[ωB97M-V//ωB97X-D3(BJ)] gas-phase dissociative electron attachment e⁻ + i-Si4H10 → Si(SiH3)3 + H⁻ (remark: not checked against measurements): thermochemical threshold energy at 0 K = 2.83 eV
[r2SCAN-D4//ωB97X-D3(BJ)] gas-phase dissociative ionization e⁻ + MoO2Cl(NEt2) → MoO2(NEt2) + Cl⁺ + 2 e⁻ (remark: not checked against measurements): thermochemical threshold energy at 0 K = 17.51 eV
[r2SCAN-D4//ωB97X-D3(BJ)] gas-phase dissociative ionization e⁻ + SiMe2(OSiMe3)2 → (CH3)3SiOSi(CH3)OSi(CH3)3⁺ + CH3 + 2 e⁻, parent molecule: octamethyltrisiloxane (remark: not checked against measurements): thermochemical threshold energy at 0 K = 9.35 eV
[PBE0-D3(BJ)//ωB97X-D3(BJ)] gas-phase dissociative ionization e⁻ + MoCp2Br → MoCpBr⁺ + Cp + 2 e⁻ (remark: not checked against measurements): thermochemical threshold energy at 0 K = 10.03 eV
[ωB97M-V//ωB97X-D3(BJ)] the gas-phase dissociative ionization e⁻ + GeMeBr2 → GeBr2⁺ + CH3 + 2 e⁻ (remark: not checked against measurements): thermochemical threshold energy at 0 K = 10.92 eV
[B2GP-PLYP-D3(BJ)//ωB97X-D3(BJ)] gas-phase dissociative ionization e⁻ + SeCl(NHMe) → Se(NHMe)⁺ + Cl + 2 e⁻ (remark: not checked against measurements): thermochemical threshold energy at 0 K = 10.51 eV
[ωB97M-V//ωB97X-D3(BJ)] the gas-phase dissociative ionization e⁻ + InH(OMe)2 → InH(OMe)⁺ + OCH3 + 2 e⁻ (remark: not checked against measurements): thermochemical threshold energy at 0 K = 10.06 eV
[B2GP-PLYP-D3(BJ)//ωB97X-D3(BJ)] the gas-phase dissociative ionization e⁻ + MoSF3 → MoSF2 + F⁺ + 2 e⁻ (remark: not checked against measurements; spin-contaminated): thermochemical threshold energy at 0 K = 22.15 eV